Computed values

With r2SCAN+U, we obtain for TiV$_3$O$_8$ (P1, no. 1) (T = 600 K) a 50% quantile of the κ$_L$-weighted phonon frequency distribution of 85 cm-1 and a 90% quantile of the κ$_L$-weighted phonon frequency distribution of 315 cm-1.

With r2SCAN, we obtain for Ca$_2$AlGeP (P2$_1$/m, no. 11) (T = 300 K) a 50% quantile of the κ$_L$-weighted phonon frequency distribution of 49 cm-1 and a 90% quantile of the κ$_L$-weighted phonon frequency distribution of 159 cm-1.

With r2SCAN+U, we obtain for Ca$_4$Mn$_2$O$_7$ (Cmce, no. 64) (T = 300 K) a 50% quantile of the κ$_L$-weighted phonon frequency distribution of 58 cm-1 and a 90% quantile of the κ$_L$-weighted phonon frequency distribution of 308 cm-1.

With r2SCAN, we obtain for ordered Mg$_{0.2}$Cd$_{0.8}$O (I-4, no. 82) (T = 300 K) a 50% quantile of the κ$_L$-weighted phonon frequency distribution of 39 cm-1 and a 90% quantile of the κ$_L$-weighted phonon frequency distribution of 73 cm-1.

Calculations on ordered ZnTe$_{0.5}$S$_{0.5}$ (Cm, no. 8) (T = 300 K) with r2SCAN yield a 50% quantile of the κ$_L$-weighted phonon frequency distribution of 40 cm-1 and a 90% quantile of the κ$_L$-weighted phonon frequency distribution of 66 cm-1.

Calculations on YCoTeO6 (P-31c) (at 600 K) with r2SCAN+U yield a 50% quantile of the κ$_L$-weighted phonon frequency distribution of 81 cm-1 and a 90% quantile of the κ$_L$-weighted phonon frequency distribution of 218 cm-1.

Calculations on alpha-Fe$_2$O$_3$ (R-3c, no. 167) (T = 300 K) with r2SCAN+U yield a 50% quantile of the κ$_L$-weighted phonon frequency distribution of 84 cm-1 and a 90% quantile of the κ$_L$-weighted phonon frequency distribution of 231 cm-1.

With r2SCAN, we obtain for Ho$_3$CuSiS$_7$ (P6$_3$, no. 173) (T = 300 K) a 50% quantile of the κ$_L$-weighted phonon frequency distribution of 38 cm-1 and a 90% quantile of the κ$_L$-weighted phonon frequency distribution of 89 cm-1.